DFT results

GaAuPdBa (R3m) was studied in HSE, where its bulk modulus K equals 56 GPa.